Computed values

We ran r2SCAN on r2SCAN+rVV10 geometries on an unsupported 6-cation-layer (111) slab cleaved from ferroelectric o-Hf0.5Zr0.5O2 (Pca21) (polar axis c, Hf and Zr in alternate planes, with 1 × (OH⁻ added on the positive face and H⁺ added on the negative face), doped with 1 Si for Hf per 45 Å² cell, dopants in the outermost cation layer at the polarization's positive face) (remark: not checked against measurements) and found that its solution energy (taking up α-cristobalite and giving off monoclinic HfO2) is 0.869 eV per Si.